First-principles data

Ag2 Mg1 Sn1 Te4 in I-4, tetragonal (temperature: 900, bands: hse06, carriers: electrons, doping: 19) was studied in strained cells' stresses (r2SCAN+rVV10), where its AMSET input longitudinal modulus equals 59 GPa. Within strained cells' stresses (r2SCAN), B1 Ba3 N3 in P2₁2₁2₁, orthorhombic (temperature: 900, bands: hse06, carriers: electrons, doping: 19) is found to have an AMSET input longitudinal modulus of 66 GPa. Within strained cells' stresses (r2SCAN), As1 Ge1 Sc1 Te4 in Pnma, orthorhombic (temperature: 900, bands: hse06, carriers: holes, doping: 19) is found to have an AMSET input longitudinal modulus of 43 GPa. Within strained cells' stresses (r2SCAN+U), Cs1 Cu3 O2 in P-3m1, trigonal (temperature: 900, bands: hse06, carriers: electrons, doping: 19) is found to have an AMSET input longitudinal modulus of 36 GPa. Within strained cells' stresses (r2SCAN+rVV10), alpha-GeTe in R3m (temperature: 300, bands: hse06, carriers: electrons, doping: 19) is found to have an AMSET input longitudinal modulus of 75 GPa. Within strained cells' stresses (r2SCAN+rVV10), CsInSb2As2 in C2221 (temperature: 600, bands: hse06, carriers: electrons, doping: 19) is found to have an AMSET input longitudinal modulus of 36 GPa. Within strained cells' stresses (r2SCAN+rVV10), Ag1 Al1 Au1 In1 Te4 in I-4, tetragonal (temperature: 300, bands: hse06, carriers: electrons, doping: 19) is found to have an AMSET input longitudinal modulus of 73 GPa. I2 Zr1 in P6₃/mmc, hexagonal (temperature: 600, bands: hse06, carriers: electrons, doping: 19) was studied in strained cells' stresses (r2SCAN+D4), where its AMSET input longitudinal modulus equals 49 GPa. Within r²SCAN, Al1 La3 Te6 in Cmc2₁, orthorhombic (temperature: 900, carriers: holes, doping: 19) is found to have an AMSET input longitudinal modulus of 61 GPa. Al1 In1 Na2 Sn4 in P2₁, monoclinic (temperature: 900, bands: hse06, carriers: electrons, doping: 19) was studied in strained cells' stresses (r2SCAN+rVV10), where its AMSET input longitudinal modulus equals 71 GPa. Within strained cells' stresses (r2SCAN), Br2 Pd1 in Pnma, orthorhombic is found to have an AMSET input longitudinal modulus of 14 GPa. Within strained cells' stresses (r2SCAN), Ba2 N2 Zn1 in I4/mmm, tetragonal (temperature: 600, bands: hse06, carriers: electrons, doping: 19) is found to have an AMSET input longitudinal modulus of 91 GPa.